HSE06 gives Ag4TiTe2S2 [C2] a mean atomic volume of 26 A^3/atom.

GGA-PBEsol gives Ga2NP [P3m1] (ε_biax = -1.2% in the (10-10) plane) a c lattice constant of 5.772 angstrom, a mass density of 5.003 g/cm3, a mean nearest-neighbour (NN) spacing of 2.051 angstrom, a shortest Ga nearest-neighbour distance of 1.944 angstrom, a longest center-to-vertex distance in the Ga coordination polyhedron of 2.332 angstrom and a lattice strain Δd/d_0 of the (10-10) planes of 1.000 %.

r²SCAN predicts that Y3GaAl2N6 [P3m1] (remark: without LO-TO splitting) has a maximum zone-center phonon frequency (no LO-TO splitting) of 806 cm-1.

PBEsol+DMFT predicts that TiN [R3m] has a long-time d-shell moment in the paramagnet (maximum over sites) of 0.041 Bohr magnetons, a largest instantaneous d-shell magnetic moment of 1.444 Bohr magnetons and a quasiparticle mass renormalisation of 1.152.

GGA-PBEsol predicts that NbRhCu4 [F-43m] has a bulk modulus K of 211 GPa.

MS-PBEl predicts that Rb2TeO2F4 [I4/m] (-1.6% axial strain in the [001] direction) has a computed band gap of 3.7 eV.

PET-OMat-S (machine-learned potential) predicts that Hg3ZnSeTe3 [Cm] has a maximum zone-centre phonon frequency ω_max of the modelled cell of 172.2 cm-1.

HSE06 gives RuPt2Li [P4/mmm] (on the lattice of RuPt2Au) a computed band gap of 0.0 eV.

GFN1-xTB (tight binding) gives 3R-WS2 [R3m] (applied [1-100]–[11-20] shear of +4.5%) an E_strain of 8.997 meV atom⁻¹ and a σ_shear of 3.780 GPa.

GGA-PBEsol predicts that Ca3Al2As4 [C2/c] (-1.2% biaxial strain in the (010) plane) has a lowest ω_opt(Γ) (< 0 if imaginary) of 77.36 cm-1.

HSE06+D3 predicts that Ga4Te3Se [P3m1] (applied [0001]–[11-20] shear of +2.25%) has a computed direct band gap of 1.099 eV, an E_strain of 0.276 meV atom⁻¹ and a σ_shear of 0.125 GPa.

GGA-PBEsol predicts that CaBe3 [P6_3/mmc] has an enthalpy of formation of 0.2 eV/atom.

r2SCAN+D3(BJ) gives C2ClNO [P-1] (pressure: 3 GPa) (remark: without LO-TO splitting) a maximum zone-center phonon frequency (no LO-TO splitting) of 2313 cm-1.

TPSSh predicts that Ba2ZrPdO6 [Fm-3m] has a computed band gap of 2.2 eV.

rVV10 predicts that Pt3S2Se4 [P3m1] has a lowest ω_opt(Γ) (< 0 if imaginary) of 28.75 cm-1.

optB86b-vdW predicts that Pd (ε_biax = +0.75% in the (111) plane) has a basal-plane ρλ of 4.378 10⁻¹⁶ Ω m², a ρ_0 × λ (∥ c) of 3.865 10⁻¹⁶ Ω m², an E_strain of 1.429 meV atom⁻¹ and a mean biaxial stress (tension positive) of 2.014 GPa.